DFT results

Y-Fe-Al compound Y4Fe3Al16 (P4/mmm), (101) slab
functional: r²SCAN
surface energy: 1.50 J/m²